m-hafnia, point defect Ni_Hf, spin magnetic moments of 1 and 2 μB in charge states -1 and -2, respectively; r2SCAN (remark: the spin is unsure; such values missed their lab check); Franck–Condon energy E_FC in final charge state -1, from the ground-state geometry of initial charge state -2: 0.92 eV; Huang–Rhys S of the final charge state -1 after a vertical transition at the geometry of charge state -2: 19; effective phonon energy at charge -1, -1/-2 configuration coordinate: 40 meV; Franck–Condon energy E_FC in final charge state -2, from the ground-state geometry of initial charge state -1: 1.08 eV; Huang–Rhys S of the final charge state -2 after a vertical transition at the geometry of charge state -1: 25; effective phonon energy at charge -2, -1/-2 configuration coordinate: 37 meV